DFT results

## Ca2IrPt3Al4 [C222, orthorhombic]
SOGGA11 results
DOS near E_F (about ±0.4 eV): 0.406 states/eV per atom

## Hf3Zr2Ge3 [P63/mcm, hexagonal], Ta dopant on a Zr site (TaZr), 1 of 8 replaced
DFT (r2SCAN) results
DOS near E_F (about ±0.4 eV): 0.465 states/eV per atom